With AMSET in r2SCAN with spin-orbit coupling, we obtain for Sr16ZrGe15O48 in Fm-3m (temperature: 300, carriers: electrons, doping: 19) a mobility of electrons at 300 K by AMSET of 269 cm²/(V s), a Seebeck coefficient with 10¹⁹ electrons per cm³ at 300 K by AMSET of -94 μV/K and a peak power factor with electrons at 300 K by AMSET of 3.4 μW/(cm K²).